Within r²SCAN, Sr3MgO4 (space group P4/mmm, no. 123) is found to have an elastic modulus C33 of 185.6 GPa, an elastic modulus C44 of 57.98 GPa, a νH of 0.235, a vL (polycrystal) of 6.176 km s⁻¹, a transverse elastic wave velocity in the polycrystal of 3.636 km s⁻¹ and a Debye temperature from elastic constants of 479.9 K. MoNiP2 (space group P-3m1) (+0.8% biaxial strain in the (0001) plane) was studied in MACE-MPA-0 (machine-learned potential), where its cell volume per atom equals 13.5 A^3/atom.